DFT results

Within LDA on r2SCAN+rVV10 geometries, an unsupported 6-cation-layer Hf0.5Zr0.5O2 (111) slab cleaved from the monoclinic P21/c phase (Hf and Zr in alternate planes, bare, doped with 1 Si for Hf per 49 Å² cell, dopants in the middle layers) (remark: not checked against measurements) is found to have a solution energy (taking up α-cristobalite and giving off monoclinic HfO2) of 2.083 eV per Si and a magnitude of the change on doping in the vacuum-level step of 0.38 eV.